{"compound": "isolated Cu adatom on Ru(0001) at an A step (square microfacet)", "method": "transition-state theory on RPBE with PBEsol's prefactor", "remark": "the same calculation in r2SCAN+rVV10 missed its lab check on barriers", "k_edge per path for hopping along the step foot (T = 25 °C) [s⁻¹]": 190000, "k_edge per path for hopping along the step foot (T = 100 °C) [s⁻¹]": 6e+06, "k_edge per path for hopping along the step foot (T = 250 °C) [s⁻¹]": 3.1e+08, "k_edge per path for hopping along the step foot (T = 400 °C) [s⁻¹]": 2.7e+09}
{"compound": "Pt adatom at a close-packed Mo(110) step", "method": "transition-state theory on r2SCAN+rVV10", "remark": "this method missed its lab check on barriers; the slab's magnetism may be an artefact", "k_edge per path for hopping along the step foot (T = 25 °C) [s⁻¹]": 11000, "k_edge per path for hopping along the step foot (T = 100 °C) [s⁻¹]": 500000, "k_edge per path for hopping along the step foot (T = 250 °C) [s⁻¹]": 3.7e+07, "k_edge per path for hopping along the step foot (T = 400 °C) [s⁻¹]": 4e+08}